Calculated properties

With HSE06 hybrid DFT, we obtain for CdHgZn2Se4 (Cm) (+2% uniaxial strain along [100]) a longest Cd–neighbour distance in the first coordination sphere of 2.653 Å and an average lateral strain of -0.641 %.
With r2SCAN meta-GGA, we obtain for Ag1 Ba2 Cu1 F2 Te2 (P4̄m2, No. 115) (at 3 GPa) (remark: without LO-TO splitting) a highest-frequency Γ mode without LO–TO splitting of 260 cm⁻¹.
With EAM (force field), we obtain for Mo2 Pt1 Ti3 (P4/mmm, No. 123) (at 2 GPa) a lowest zone-center optical phonon frequency (negative if imaginary) of 94.41 cm⁻¹.
With DFT-LDA, we obtain for La2 Mg1 Na1 (Pmm2, No. 25) a calculated band gap Eg of 0.00 eV.
With HSE06 hybrid DFT, we obtain for La2IrTe (R-3m) a calculated band gap Eg of 0.00 eV.
With DFT (PBEsol), we obtain for Ba1 Cu1 Li1 Si1 (R3m, No. 160) a B0 of 46 GPa.
With DFT-LDA, we obtain for Ni1 Si2 Zr1 (P4/nmm, No. 129) an electronic density of states near the Fermi level (within about 0.2 eV) of 0.620 states/eV per atom.
Calculations on Rb2PtSe2 (Immm) (+3.6% biaxial strain in the (100) plane, other dimensions held) with DFT (PBEsol) yield a lowest zone-center optical phonon frequency (negative if imaginary) of 43.44 cm⁻¹, a ⟨ε∞⟩ of 5.919 and a static refractive index n(0) averaged over directions of 2.433.
With r2SCAN meta-GGA, we obtain for In1 P1 Y2 (R3̄m, No. 166) a crystal density of 5.106 g/cm3, a nearest-neighbor distance averaged over all atoms of 2.898 Å, a lattice parameter a of 3.919 Å, a cell length c of 23.73 Å and a mean bond length between the P site and its 6 nearest neighbours of 2.777 Å.
Calculations on ordered Hf₀.₅Zr₀.₅GeO₄ (I4̄m2, No. 119) ((100) in-plane biaxial strain of +3%) with HSE06 hybrid DFT yield a calculated band gap Eg of 5.83 eV.
With PET-OMat-S (machine-learned potential), we obtain for Cu2 Sb2 Th1 (P3̄m1, No. 164) a V/N of 23.8 Å^3/atom.
With DFT (PBEsol), we obtain for ordered AlP₀.₄As₀.₂Sb₀.₄ (I4̄m2, No. 119) a Hill-averaged shear modulus GH of 35.92 GPa, a VRH-averaged elastic modulus E of 91.74 GPa, an elastic tensor component C11 of 125.2 GPa, an elastic tensor component C12 of 30.14 GPa and an elastic tensor component C13 of 52.06 GPa.
With DFT (PBEsol), we obtain for Al3 Ga1 In3 P7 (R3m, No. 160) an elastic tensor component C13 of 42.49 GPa, an elastic tensor component C33 of 150.1 GPa, an elastic tensor component C44 of 34.48 GPa, a νH of 0.281, an empirically predicted hardness HV of 5.952 GPa and a longitudinal acoustic velocity (polycrystalline average) of 5.862 km/s.
Calculations on zinc-blende InP (F-43m) (+2.4% shear strain between [110] and [001]) with WC yield a strain energy of 1.963 meV atom⁻¹ and a shear stress of 1.030 GPa.
Calculations on Cl1 H1 S1 Zr1 (R3m, No. 160) with HSE06+D3(BJ) yield a calculated band gap Eg of 3.01 eV.
With CAM-B3LYP, we obtain for Ba7CaO8 (P-6m2) a calculated band gap Eg of 6.93 eV.